We ran r2SCAN molecular dynamics on the recoil ejection of W from the surface of bare (110) face of W (11.18 eV of kinetic energy imparted along the outward normal to the outermost W, bound to the surface by 10 W–W bonds, 0.85 nm² supercell at 0 K, one MD run) and found that its W restoring force (t = 15.94 fs) is 3.58 eV/Å, its W restoring force (t = 33.28 fs) is 3.05 eV/Å, its W restoring force (t = 49.12 fs) is 3.87 eV/Å, its W restoring force (t = 70.85 fs) is 3.22 eV/Å, its W restoring force (t = 96.8 fs) is 2.71 eV/Å and its W restoring force (t = 123.11 fs) is 2.03 eV/Å.